Calculated properties

According to AM05, TiNi2Al5 (I4/mmm) has a density of electronic states g(E) within roughly 0.4 eV on either side of the Fermi level of 0.327 states/eV per atom.